First-principles data

Mg2YPd4Al intermetallic [R-3m]
functional: PET-OMAD-S (machine-learned potential)
polycrystalline shear modulus in the Voigt-Reuss-Hill approximation: 29.77 GPa
Hill-averaged Young's modulus: 81.31 GPa
elastic modulus C11: 165.1 GPa
elastic modulus C12: 81.56 GPa
elastic modulus C13: 78.11 GPa
elastic modulus C33: 118.0 GPa

Ni4Cu3Al7 [Amm2], Ge substituting for Al (site 2 of 7), 7.14% Ge
functional: vdW-DF-cx
density of states within about 0.4 eV of the Fermi energy: 0.285 states/eV per atom